{"formula": "CrAu5", "sg": "Cmmm, #65", "case": "at the lattice parameters of WAu5", "xc": "AM05", "net spin moment [μ_B/atom]": 0.7}
{"formula": "ZrPt2Ni", "sg": "P4/mmm", "xc": "HSE06", "elastic stiffness constant C13 [GPa]": 162.0, "elastic stiffness constant C33 [GPa]": 354.2, "elastic stiffness constant C44 [GPa]": 119.0, "polycrystalline Poisson's ratio ν (Hill average)": 0.289, "polycrystalline longitudinal sound velocity [km s⁻¹]": 5.001, "v_t (polycrystal) [km s⁻¹]": 2.726}
{"formula": "GaAl3PSb3", "sg": "Pm", "xc": "LDA", "electron band mass [mₑ]": 0.17}
{"formula": "CrRu2Ga", "sg": "Fm-3m, #225", "case": "at the lattice parameters of CrMn2Ga", "xc": "r²SCAN", "remark": "doubtful; without LO-TO splitting", "highest optical phonon frequency at Γ [cm-1]": 191}